WGeSi in I4mm
functional: PBE
electronic density of states near the Fermi level (within about 0.2 eV): 0.165 states/eV per atom
average band velocity magnitude at E_F: 4.958 10⁵ m/s